Compound, System, Method, Remark, Intensity-weighted mean harmonic frequency [cm^-1]
low-cristobalite SiO2(101) (single-silanol coverage: 4.9 nm⁻²), "band of the bend of OH bonded to Si (mixed with the motion of the slab's own bonds; Si-O stretch of OH bonded to Si; 8 modes per cell), 1.6 nm² per periodic cell", DFT (PBEsol), such values missed their lab check in r2SCAN+rVV10, 949